Simulation summary

hexagonal gallium nitride, Sn incorporated on the Ga sublattice paired with a Ga vacancy, charge -2, atom: Sn with 4 N at 1.96 to 2.13 Å, part of the defect
functional: r2SCAN
QTAIM atomic charge of Sn in the ground state: 2.00 e

cassiterite (tin dioxide), As incorporated on the Sn sublattice, charge +1, atom: Sn with 6 O at 2.03 to 2.13 Å, 3.2 Å from the defect
functional: r2SCAN
QTAIM atomic charge of Sn in the ground state: 2.57 e
shift in the QTAIM atomic charge of Sn from its value in the defect-free crystal: -0.01 e

single Sn atom on freestanding 1H-WS2 monolayer with an S divacancy formed by removing the top and bottom S atoms of one column, at its final position after adsorption
functional: r²SCAN+rVV10
Sn Bader charge: 0.53 e
Hirshfeld moment on Sn: 0.00 μ_B
net spin moment: 0 μ_B
shortest Sn–W distance d_min: 2.96 Å

Sn substituting for Ta in amorphous Ta2N, mean across local environments, one per site
functional: r2SCAN
remark: a learned potential made the glass
Sn Bader charge: -0.10 e
VB(Sn): 19.9 Å³
magnetic moment of Sn: 0.0 μ_B
distance from Sn to its nearest neighbor: 2.42 Å

indium phosphide (F-43m), Sn substituting for In at the (110) antiphase boundary, after a lateral shift from the ideal structure, charge state +1
functional: r2SCAN
Q_Bader(Sn), site nearest the fault plane: 0.69 e
d_min(Sn–X) at the site nearest the fault plane, X = any neighboring atom: 2.535 Å
tin Bader net charge away from the fault (bulk-like site): 1.06 e
distance between Sn and its closest neighboring atom, far from the fault: 2.542 Å

molybdenum disilicide (I4/mmm), Sn_i diffusion
functional: r2SCAN
Bader charge on Sn at the saddle point: -0.53 e
local magnetic moment on Sn in the transition state: 0.0 μ_B
V_rel (saddle point): 34.0 Å³
shortest Sn-Si interatomic distance at the saddle point: 2.39 Å
shortest Sn-Mo interatomic distance at the saddle point: 2.64 Å

indium arsenide (F-43m), Sn substituting for In at the (110) antiphase boundary, after a lateral shift from the ideal structure, charge state +1
functional: r2SCAN
Q_Bader(Sn), site nearest the fault plane: 0.56 e
d_min(Sn–X) at the site nearest the fault plane, X = any neighboring atom: 2.635 Å
tin Bader net charge away from the fault (bulk-like site): 0.84 e
distance between Sn and its closest neighboring atom, far from the fault: 2.642 Å

pristine p(2×2)-reconstructed Si(100) with buckled dimers, Sn atom (bonded to 4 N) of intact adsorbed Sn(NMe2)4, at a coverage of 0.85/nm²
functional: r²SCAN on r²SCAN+rVV10 geometries
remark: at best metastable, as a reacted form is lower; less sure, as electrons probably drifted into a level that the hole pulls down
final-state Bader charge of Sn, including the core-hole charge: 1.98 e
ΔN_Bader of the adsorbate (core-hole state minus ground state, overestimates charge transfer): 0.47